Computed values

YBr3 (C2/m), sheet, 1 layer by PBE+D3(BJ) -> E_vac − E_VBM 7.5 eV
rhombohedral Hf3Zr2N5 (R-3m, no. 166) by revPBE -> electronic density of states near the Fermi level (within about 0.4 eV) 0.306 states/eV per atom
monoclinic Sc3InN4 (C2/m, no. 12), (010) facet, thickness t = 4.8 Å by DFT (PBEsol) -> theoretical band gap 0.0 eV
FeSb2, (010) film, about 13 Å thick, with Sn for the outermost Sb by DFT (r2SCAN) -> electronic density of states near the Fermi level (within about 0.2 eV) 0.532 states/eV per atom, spin polarization P close to the Fermi level 13.17 %, maximum atom-resolved spin moment 2.166 Bohr magnetons
β-lead fluoride by TPSS (remark: doubtful: it includes the strain energy of another functional's geometry) -> heat of formation -2.3 eV per atom [measured: formation enthalpy = -675.99 kJ/mol, or -2.3354 eV/atom (β, 298.15 K)]
Li2GaAlGe2 (R3m), neutral Al-on-Ga antisite, 24-atom cell by HSE03 -> theoretical maximum gap around the Fermi energy 0.371 eV, theoretical energy gap between occupied and unoccupied states 0.371 eV
Cs2LiGaHF5 (Cm) by DFT (PBEsol) -> heat of formation -2.4 eV per atom
trigonal Mo4SSe7 (P3m1, no. 156), neutral Se_Mo (site 4 of 4), 36 atoms per supercell by rev-vdW-DF2 -> theoretical energy gap between occupied and unoccupied states 0.000 eV
orthorhombic Sc2Pb4NbBiO12 (Pmm2, no. 25) by DFT (PBEsol) -> cell volume per atom 14 A^3/atom
zinc-blende SiGe (F-43m, no. 216), (110) facet, 7.9 Å slab, dangling bonds saturated with H by DFT (r2SCAN) -> E_vac − E_VBM 4.7 eV
orthorhombic Ba2ZrTiO6 (Amm2, no. 38), Ga_Ti, site fraction 1/4 by DFT (PBE) (remark: doubtful) -> cell spin magnetic moment 0.345 Bohr magnetons, maximum atom-resolved spin moment 0.034 Bohr magnetons
TaSnSe4 (P2/m), sheet, 3 layers by PBE+D3(BJ) -> cleavage energy Ecl 0.5 J/m2